First-principles data

α-cristobalite SiO₂(101) surface with 4.9 single silanol groups per nm², C atom (in C12H16HfN; bonded to H, 2 C and Hf; one of 8 alike) of the adsorbed product of the step O-Hf(MeCp)2(OMe)* + NH3 → O-Hf(MeCp)2(NH2)* + MeOH (earlier: Hf(MeCp)2Me(OMe) binds at O-H and loses Me as CH4), surface coverage 0.61 nm⁻²; HSE06 ΔSCF on r2SCAN+rVV10 geometries (remark: not checked against measurements; the product may have lower forms); core-level C 1s binding-energy shift (relative to C bonded to H, 2 C and Hf in gaseous Hf(MeCp)2Me(OMe), 1.42, 1.42 and 2.50 Å from its heavy neighbours): 0.39 eV